Calculated properties

r2SCAN predicts that Hg2Ga3 (space group I-43d) has a volume of 22.4 Å³/atom. PBEsol predicts that PaUTi (space group P-6m2) has a formation energy of -0.02 eV/atom.